First-principles data

| Compound | System | Method | Remark | ¹⁷O QCC (C_Q) [MHz] |
|---|---|---|---|---|
| amorphous InGaZnO4 cooled from the melt at 3 K/ps | O atom (bonded to 3 In and 1 Ga; 2.77 Å from the defect) at interstitial H (charge +1; as a hydroxyl; nearest metals Ga at 2.3 Å, Ga at 2.6 Å, In at 2.8 Å, In at 3.1 Å and In at 3.1 Å) | HSE06 on r²SCAN geometries | such values missed their lab check; a learned potential made the glass | -2.23 |